At the r2SCAN+rVV10 with HSE06 band edges level, interstitial Sn in ilmenite-type TiSnO3 (R-3) (remark: further charges may be stable) shows a (+/2+) CTL above the VBM of 1.28 eV and a (+/2+) CTL below the CBM of 0.61 eV.
According to r2SCAN with HSE06 band edges, a Mg_La center in LaCuHf2N4 (Cmcm) (remark: further charges may be stable) has a (-/0) CTL above the VBM of 0.08 eV and a (-/0) CTL below the CBM of 0.92 eV.
According to DD-RSH-CAM, O vacancy in Ca2ZnO3 (Cmc21) (site 4a at 0 0.37 0.05) (remark: further charges may be stable) has a (+/2+) CTL above the VBM of 3.58 eV, a (+/2+) CTL below the CBM of 2.22 eV, a (0/+) CTL above the VBM of 3.97 eV and a (0/+) CTL below the CBM of 1.82 eV.
According to DD-RSH-CAM, a H_i center in YB3O6 (Ibam) (remark: further charges may be stable) has a (-/+) CTL above the VBM of 5.25 eV and a (-/+) CTL below the CBM of 3.88 eV.